1. RbLiSb2Cl8 in P-1: r2SCAN+rVV10 mean Bader charge (Rb) 0.88 e, mean Bader charge (Li) 0.92 e, mean Bader charge (Sb) 1.69 e, mean Bader charge (Cl) -0.65 e
2. Hf2Ni2Sn in P4/mbm: r²SCAN mean Bader charge (Hf) 1.55 e, mean Bader charge (Ni) -1.26 e, mean Bader charge (Sn) -0.57 e
3. orthorhombic BaPtS2 in Cmcm, #63: r2SCAN+rVV10 mean Bader charge (Ba) 1.51 e, mean Bader charge (Pt) 0.16 e, mean Bader charge (S) -0.84 e
4. hexagonal Ga3Pd2RuSc3 in P-62m, #189: r²SCAN mean Bader charge (Sc) 1.57 e, mean Bader charge (Ru) -1.11 e, mean Bader charge (Pd) -1.45 e, mean Bader charge (Ga) -0.23 e
5. C14H8ClCuN5O4 in Cc: r2SCAN+rVV10 mean Bader charge (Cu) 1.23 e, mean Bader charge (C) 0.41 e, mean Bader charge (O) -1.06 e, mean Bader charge (N) -1.40 e, mean Bader charge (H) 0.12 e, mean Bader charge (Cl) 3.30 e
6. Zr4Zn2N in Fd-3m: r²SCAN mean Bader charge (Zr) 1.12 e, mean Bader charge (Zn) -1.28 e, mean Bader charge (N) -1.91 e
7. tetragonal AuHf2Ir2 in P4/mbm, #127: r²SCAN mean Bader charge (Hf) 1.82 e, mean Bader charge (Ir) -1.54 e, mean Bader charge (Au) -0.57 e
8. rhombohedral Ag6AlBa2Mg in R-3m, #166: r²SCAN mean Bader charge (Ba) 1.29 e, mean Bader charge (Mg) 1.38 e, mean Bader charge (Ag) -0.89 e, mean Bader charge (Al) 1.35 e
9. monoclinic Bi3Mn2O7 in Cm, #8: r2SCAN+U mean Bader charge (Bi) 1.87 e, mean Bader charge (Mn) 1.66 e, mean Bader charge (O) -1.28 e
10. WFe5Ir6 in Immm: r²SCAN mean Bader charge (W) 1.14 e, mean Bader charge (Fe) 0.73 e, mean Bader charge (Ir) -0.80 e
11. tetragonal AgPd7Sb2 in I4/mmm, #139: r²SCAN mean Bader charge (Pd) -0.21 e, mean Bader charge (Ag) 0.14 e, mean Bader charge (Sb) 0.65 e
12. tetragonal CrCu5Ga2 in P4/mmm, #123: r²SCAN mean Bader charge (Cr) 0.71 e, mean Bader charge (Cu) -0.17 e, mean Bader charge (Ga) 0.08 e
13. monoclinic Cl4InK2Rb in P2/m, #10: r2SCAN+rVV10 mean Bader charge (Rb) 0.85 e, mean Bader charge (K) 0.85 e, mean Bader charge (In) 0.77 e, mean Bader charge (Cl) -0.83 e
14. monoclinic Li5O6Os in C2/m, #12: r²SCAN mean Bader charge (Li) 0.90 e, mean Bader charge (Os) 2.74 e, mean Bader charge (O) -1.21 e
15. orthorhombic AlF5Tl2 in Cmcm, #63: r²SCAN mean Bader charge (Tl) 0.89 e, mean Bader charge (Al) 2.64 e, mean Bader charge (F) -0.88 e
16. ReH2Cl6 in C2/c: r2SCAN+rVV10 mean Bader charge (Re) 1.78 e, mean Bader charge (H) 0.36 e, mean Bader charge (Cl) -0.42 e